Computed values

When the (001) surface of La2RhN3 (space group Immm) (ending in half a plane of RhN over La) is calculated with DFT-r2SCAN, the surface energy is 1.1 J m⁻².

When Ca5Zn4(001) (space group C2/m) (terminated by half a plane of Ca over CaZn) is calculated with DFT-r2SCAN, the surface energy is 0.7 J m⁻².

We ran DFT-r2SCAN on the (001) surface of monoclinic CuNb2O6 (space group P21/c) (ending in O over 2 O) and found that its surface energy is 0.9 J m⁻².

When the (100) surface of LaNiSb2 (space group P4/nmm) (ending in LaNiSb2 over LaNiSb2) is calculated with DFT-r2SCAN, the surface energy is 0.8 J m⁻².

When the (0001) face of 3R graphite (C) (terminated by C over C) is calculated with r2SCAN+rVV10, the surface energy is 0.2 J m⁻². Experimentally, C (graphite, P63/mmc) has a surface energy of 0.11 J/m² ((0001) face, basal plane, approximate).

When La3AuSiS7(10-10) (space group P6_3) (terminated by half a plane of Au over S) is calculated with DFT-r2SCAN, the surface energy is 0.7 J m⁻².

We ran DFT-r2SCAN on V6CoGa(110) (space group Pm-3) (terminated by half a plane of V over 2 V and CoGa) and found that its surface energy is 3.0 J m⁻².

When the (001) surface of Sr3Ga4O9 (space group P-1) (ending in GaO over O) is calculated with DFT-r2SCAN, the surface energy is 0.9 J m⁻².

We ran DFT-r2SCAN on the (010) face of cobaltite (CoAsS) (terminated by S over Co) and found that its surface energy is 1.0 J m⁻².

When SrCoZn2Ga(110) (space group P4/mmm) (terminated by half a plane of Zn over SrCoGa) is calculated with DFT-r2SCAN, the surface energy is 1.0 J m⁻².

When the (001) surface of NdCo2B2 (space group I4/mmm) (ending in half a plane of Nd over B) is calculated with DFT-r2SCAN, the surface energy is 1.8 J m⁻².

We ran DFT-r2SCAN on FeCoAl2(101) (space group I4/mmm) (terminated by half a plane of Fe over Al) and found that its surface energy is 2.3 J m⁻².

We ran DFT-r2SCAN on quaternary Heusler CrFeCoGa(110) (space group F-43m) (terminated by CrFeCoGa over CrFeCoGa) and found that its surface energy is 2.1 J m⁻².

We ran DFT-r2SCAN on Fe5O7(201) (space group C2/m) (terminated by half a plane of O over FeO) and found that its surface energy is 1.4 J m⁻².

We ran DFT-r2SCAN on Mg2ZnSeS2(010) (space group Cmc2_1) (terminated by Mg2ZnSeS2 over Mg2ZnSeS2) and found that its surface energy is 0.6 J m⁻².

We ran DFT-r2SCAN on the (010) surface of ZrTa2C3 (space group Immm) (ending in ZrTa2C3 over ZrTa2C3) and found that its surface energy is 1.7 J m⁻².

When Ge2ON2(100) (space group Cmc2_1) (terminated by half a plane of O over Ge) is calculated with DFT-r2SCAN, the surface energy is 2.0 J m⁻².

When the (100) surface of VO2(B) (space group C2/m) (ending in O over V and 2 O) is calculated with DFT-r2SCAN, the surface energy is 0.8 J m⁻².

When MnSn2(101) (space group I4/mcm) (terminated by Sn over Mn) is calculated with DFT-r2SCAN, the surface energy is 0.7 J m⁻².

When the (010) surface of Ba3F8 (space group Cm) (ending in half a plane of BaF2 over F) is calculated with DFT-r2SCAN, the surface energy is 0.4 J m⁻².

When LaZnB5O10(10-2) (space group P2_1/c) (terminated by LaO over BO) is calculated with DFT-r2SCAN, the surface energy is 0.9 J m⁻².

When Sb2AsSe2(100) (space group C2/m) (terminated by Se over Sb and As) is calculated with r2SCAN+rVV10, the surface energy is 0.5 J m⁻².

When TiSnO3(011) (space group P2_1/m) (terminated by Sn over O) is calculated with r2SCAN+rVV10, the surface energy is 0.7 J m⁻².

When C2H2AgClN2S2(001) (space group P2_12_12_1) (terminated by H over N) is calculated with r2SCAN+rVV10, the surface energy is 0.2 J m⁻².